{"formula": "CoLa₂MgO₆", "sg": "R-3, No. 148", "case": "uniaxial ε_[0001] = +1.6%, ε_⊥ = 0", "xc": "r²SCAN", "nearest-neighbor distance averaged over all atoms [angstrom]": 2.009, "shortest center-to-vertex distance in the Co coordination polyhedron [angstrom]": 1.880, "d_max from Co to its first coordination shell [angstrom]": 1.880}
{"formula": "RhSbS", "sg": "Pmn2₁, No. 31", "case": "with the lattice vectors of RhAsS", "xc": "r²SCAN", "nearest-neighbor distance averaged over all atoms [angstrom]": 2.340, "⟨d_NN⟩ (Sb site, 4-fold coordination) [angstrom]": 2.462}
{"formula": "2H-tungsten disulfide", "sg": "P6₃/mmc, No. 194", "case": "applied [1-100]–[0001] shear of +2.4%", "xc": "HSE06+D3", "nearest-neighbor distance averaged over all atoms [angstrom]": 2.390, "shortest center-to-vertex distance in the W coordination polyhedron [angstrom]": 2.390, "d_max from W to its first coordination shell [angstrom]": 2.392}
{"formula": "La4Ni4Ge2AsP", "sg": "Imm2", "case": "+2.4% uniaxial strain along [010], other dimensions held", "xc": "r²SCAN", "nearest-neighbor distance averaged over all atoms [angstrom]": 2.614, "shortest center-to-vertex distance in the P coordination polyhedron [angstrom]": 2.291, "d_max from P to its first coordination shell [angstrom]": 2.328}
{"formula": "ReOsO₆", "case": "sheet, +3.2% in-plane biaxial strain", "xc": "r²SCAN", "nearest-neighbor distance averaged over all atoms [angstrom]": 1.841, "geometric thickness (center to center of the outermost atoms) [angstrom]": 6.063, "shortest center-to-vertex distance in the Re coordination polyhedron [angstrom]": 1.687, "d_max from Re to its first coordination shell [angstrom]": 2.118}
{"formula": "NbVO5", "sg": "P4/nmm", "case": "on the lattice of NbPO5", "xc": "HSE", "nearest-neighbor distance averaged over all atoms [angstrom]": 1.694, "⟨d_NN⟩ (V site, 4-fold coordination) [angstrom]": 1.671}
{"formula": "delafossite CoPdO₂", "case": "applied [1-100]–[0001] shear of +2.4%", "xc": "r²SCAN", "nearest-neighbor distance averaged over all atoms [angstrom]": 1.921, "shortest center-to-vertex distance in the Co coordination polyhedron [angstrom]": 1.895, "d_max from Co to its first coordination shell [angstrom]": 1.900}
{"formula": "Ag₂KPCl₆", "sg": "R3, No. 146", "case": "+3% equibiaxial strain in (0001), other strain components zero", "xc": "HSE", "nearest-neighbor distance averaged over all atoms [angstrom]": 2.416, "shortest center-to-vertex distance in the Ag coordination polyhedron [angstrom]": 2.512, "d_max from Ag to its first coordination shell [angstrom]": 3.422}
{"formula": "Pt4CoAl5", "sg": "P4/mmm", "case": "+1.5% shear strain between [001] and [100]", "xc": "GGA-PBEsol", "nearest-neighbor distance averaged over all atoms [angstrom]": 2.586, "shortest center-to-vertex distance in the Pt coordination polyhedron [angstrom]": 2.616, "d_max from Pt to its first coordination shell [angstrom]": 3.083}
{"formula": "In₂Sr₃O₄Te₂", "sg": "R-3m, No. 166", "case": "with the lattice vectors of Sr₃Bi₂O₄Te₂", "xc": "rVV10", "nearest-neighbor distance averaged over all atoms [angstrom]": 2.695, "⟨d_NN⟩ (In site, 6-fold coordination) [angstrom]": 2.777}
{"formula": "cinnabar-type HgSe", "sg": "P3221", "xc": "r²SCAN+D3(BJ)", "remark": "doubtful: two programs disagree under rev-vdW-DF2", "nearest-neighbor distance averaged over all atoms [angstrom]": 2.527, "shortest center-to-vertex distance in the Se coordination polyhedron [angstrom]": 2.527, "d_max from Se to its first coordination shell [angstrom]": 2.527}
{"formula": "Ge₅C", "sg": "Fmmm, No. 69", "case": "with the lattice vectors of Si₅C", "xc": "r²SCAN", "nearest-neighbor distance averaged over all atoms [angstrom]": 2.128, "mean radius of the first coordination shell around the germanium site [angstrom]": 2.285}
{"formula": "AlAuMg₂Te₄", "sg": "I-42m, No. 121", "case": "with the lattice vectors of Mg₂AgAlTe₄", "xc": "GGA-PBEsol", "nearest-neighbor distance averaged over all atoms [angstrom]": 2.687, "⟨d_NN⟩ (Au site, 4-fold coordination) [angstrom]": 2.748}
{"formula": "Ni₆Co₂FeMn₃", "sg": "Pmm2, No. 25", "case": "with the lattice vectors of Mn₃FePt₂Ni₆", "xc": "GGA-PBEsol", "nearest-neighbor distance averaged over all atoms [angstrom]": 2.510, "⟨d_NN⟩ (Co site, 12-fold coordination) [angstrom]": 2.543}
{"formula": "Zn₅Sr", "sg": "F-43m, No. 216", "case": "with the lattice vectors of SrAg₅", "xc": "GGA-PBEsol", "nearest-neighbor distance averaged over all atoms [angstrom]": 2.918, "mean radius of the first coordination shell around the zinc site [angstrom]": 2.976}
{"formula": "Al₂W₃Ti₃C₄", "sg": "P3m1, No. 156", "case": "uniaxial ε_[0001] = +1.6%, ε_⊥ = 0", "xc": "r²SCAN", "nearest-neighbor distance averaged over all atoms [angstrom]": 2.239, "shortest center-to-vertex distance in the W coordination polyhedron [angstrom]": 2.113, "d_max from W to its first coordination shell [angstrom]": 2.133}